We ran r²SCAN on the Y<sub>Hf</sub>–Li<sub>i</sub> complex in baddeleyite-type hafnia (remark: some electrons of Y_Hf–Li_i(-2) may be the host's own; some electrons of Li_i(-1) may be the host's own) and found that its pair binding energy for Y<sub>Hf</sub><sup>-</sup> + Li<sub>i</sub><sup>-</sup> → (Y<sub>Hf</sub>–Li<sub>i</sub>)<sup>2-</sup> (positive = bound) is -0.07 eV.